At the PET-OMat-S (machine-learned potential) level, Sr2HfZrO6 [P4/mmm] (at 6 GPa) shows an elastic stiffness coefficient c44 of 78.67 GPa.
At the Tersoff (force field) level, Ge5Si9 [R3m] shows an elastic stiffness coefficient c44 of 48.75 GPa, a Poisson's ratio (Voigt–Reuss–Hill average) of 0.246, a H_V (empirical estimate) of 8.260 GPa, a longitudinal sound speed in the polycrystalline material of 6.816 km/s, a polycrystalline transverse sound velocity of 3.957 km/s and a Debye temperature Θ_D from the average sound velocity of 474.5 K.